Computed values

| Formula | Space group | System | Functional | Remark | Result |
|---|---|---|---|---|---|
| Co3SiAl2 | P4/mmm | - | DFT-r2SCAN | - | magnetization M 0.24 μ_B/atom |
| monoclinic SrAgO2 | C2/m | uniaxial ε_[001] = +2.4%, ε⊥ = 0 | r2SCAN+D3(BJ) | doubtful | mean clamped-ion dielectric constant 9.223; n_avg (long-wavelength limit, mean over directions) 3.037 |